Calculated properties

When La2ZrRh4As3 (space group P-4m2) is calculated with r²SCAN, the lightness (L*) is 73, the a* is 3, the CIELAB b* (+ yellow, − blue) is -1 and the CIELAB chroma C* is 3.